With r2SCAN, we obtain for La4In5 [No. 193] a bare Drude plasma energy of 2.39 eV, a lowest principal unscreened plasma frequency of 2.09 eV, a lowest plasmon excitation energy of 11.67 eV, a −ε′/ε″ (633 nm) of 0.51, a fraction of incident sunlight absorbed by an opaque specimen of 36 % and a T_vis of a 10 nm film of 27 %.